| formula | space group | system | method | remark | electron affinity (EA) [eV] |
|---|---|---|---|---|---|
| Sn2BiNbO6 | R3 | sheet, 2 layers | r2SCAN+rVV10 | doubtful | 3.2 |
| ordered In0.5Ga0.5P(11-20) | P3m1 | 6.0 Å slab | PBEsol+D3 | - | 4.4 |